Computed values

the aqueous cleavage of the Ge-Ge bond of Ge(GeH3)(OH)F-GeH3 (a cluster model of germanium) by HF2⁻, 3 further explicit waters, etchant at 1 mol/L, associative path by r2SCAN-D4/SMD//B3LYP-D4 (remark: this method missed its lab check; no saddle was found, so a constrained structure stands in for it) → G_rel of the second TS (Ge–Ge bond rupture, 25 °C, zero at the isolated reactants) 116.3 kJ mol⁻¹
AlN(10-10) fully covered with Al–NH2 and N–H groups (one adsorbate per top-layer Al or N), band of the scissor of NH2 bonded to Hf (mixed with the scissor of NH2 bonded to Al; 3 modes per cell) at the reacting site before the step N-H* + N-Hf(NH2)3* → (N)2Hf(NH2)2* + NH3 (earlier: HfCl4 binds at N-H and loses Cl as HCl, then NH3 replaces the grafted group's Cl with NH2, releasing HCl (three times)), 0.9 nm² supercell by r2SCAN+rVV10 → lower end of the band's harmonic frequency range 1535 1/cm, harmonic wavenumber of the highest mode in the band 1562 1/cm
gaseous Mn(iPr-amd)2, name: bis(N,N'-diisopropylacetamidinato)manganese by PBE0-D3(BJ)//ωB97X-D3(BJ) (remark: not checked against measurements) → VIE 6.55 eV, IP_ad 5.92 eV
the reaction RhCl(CO)2* → Rh(CO)2* + Cl* on Rh(211) precovered with 3.7 Si per nm², 1.07 nm² cell by harmonic transition-state theory on RPBE//rev-vdW-DF2 (remark: no saddle, as the path falls straight to the products; may be too fast, as any rise to the separated fragments isn't counted) → log10 of the fraction of gas-phase collisions with the surface that lead to reaction at 300 °C 0.0
SiH3 on Si-precovered (14.4 Si/nm²) Ru/Si-terminated CsCl-type RuSi(110), 0.97 nm² surface supercell by optB88-vdW//rev-vdW-DF2 (remark: the same calculation in rev-vdW-DF2 missed its lab check on clean surfaces; the surface itself rearranges) → formation energy relative to SiH4(g) and H2(g) -0.52 eV, change in adsorption energy relative to the clean surface (positive = weaker binding) 0.69 eV
hexagonal lanthanum sesquioxide (P-3m1, trigonal), vanadium substitutional on La, charge +1, spin 1/2, about Cs symmetry, nucleus: La with 7 O at 2.32 to 2.73 Å, 3.39 Å from the atom with the most spin by PBEsol on HSE06 geometries → Voronoi spin population of the atom 0.010 electrons
breaking of the Mo-O bond in a cluster model of MoO3, MoO2(OH)-OMoO2OH, on reaction with F⁻ in the aqueous phase, 6 additional explicit H₂O, etchant at 1 mol L⁻¹, path starting with binding of the new group at the metal center by PBE0-D3(BJ)/SMD//B3LYP-D4 (remark: this method missed its lab check; no saddle was found, so a constrained structure stands in for it; includes the metal's uptake of water; the metal may hold too few waters; forms with a further bridge, which can be much lower, were left out) → G(TS2) − G(separated reactants) for the Mo–O bond-breaking step at 25 °C -39.2 kJ mol⁻¹
the aqueous cleavage of the Si-N bond of Si(NHSiH3)(NH2)2-NH2 (a cluster model of silicon nitride) by HF with HCl, 3 further explicit waters, etchant at 1 mol/L, its parts already together, associative path by ωB97M-V/C-PCM//B3LYP-D4 (remark: this method missed its lab check; in ωB97M-V/SMD it lies below a neighboring minimum, so is no barrier from that side) → TS2 free energy vs. free reactants (2 H transfers, 25 °C) -50.5 kJ mol⁻¹
InSb (space group F-43m) doped with 4.5×10²⁰ cm⁻³ O occupying 3.12% of the Sb sublattice, periodically arranged neutral impurities, cell dimensions from r2SCAN+rVV10 for the undoped crystal, no spin-orbit interaction by LAK on r2SCAN geometries (remark: not checked against measurements; its carriers are neither clearly free nor bound) → calculated mean in-gap impurity-band position ⟨EIB⟩ − E_VBM 0.35 eV, calculated onset of the in-gap impurity band (VBM set to zero) 0.00 eV, calculated maximum energy of the in-gap impurity band (IB), referenced to Ev 0.45 eV, filling factor of the impurity band within the energy gap 50 %, weight of the in-gap impurity states on the O site 4 %, proportion of the impurity-induced gap states on the oxygen atom's nearest neighbours 28 %
gas-phase reaction AlMeCl2(NH2Me) → AlMeCl2 + MeNH2 by a collision-limit estimate on CCSD(T)//PBE0-D3(BJ) (remark: not checked against measurements) → common logarithm of an upper bound on the high-pressure-limit rate constant in s⁻¹ at 200 °C 2.2, common logarithm of an upper bound on the high-pressure-limit rate constant in s⁻¹ at 300 °C 5.0, common logarithm of an upper bound on the high-pressure-limit rate constant in s⁻¹ at 400 °C 7.0
a-Ga2O3, O atom (bonded to 3 Ga; 2.57 Å from the defect) at an O vacancy (charge +2; the missing O was bonded to 3 Ga; nearest metals Ga at 2.3 Å, Ga at 2.3 Å, Ga at 2.5 Å, Ga at 3.1 Å and Ga at 3.1 Å) by r2SCAN (remark: not checked against measurements; a learned potential made the glass; without the cell's charged background, about 0.2 eV higher per unit of positive charge; with the core hole its sign may differ) → initial-state oxygen 1s core-electron binding energy minus its mean value in the film without defects 1.02 eV, initial-state contribution to the O 1s binding energy shift, referenced to the same atom with no defect present 0.88 eV
hexagonal boron nitride, B–Al complex (BN–AlB), at the measured lattice, charge +1, spin 1/2, about Cs symmetry, nucleus: Al with 3 N at 1.77 to 1.99 Å, part of the defect, 2.19 Å from the atom with the most spin by HSE06 (remark: the isotropic part lacks core polarization) → ²⁷Al isotropic hyperfine coupling constant 160 MHz, ²⁷Al dipolar hyperfine coupling b (A∥ = a_iso + 2b) 16.9 MHz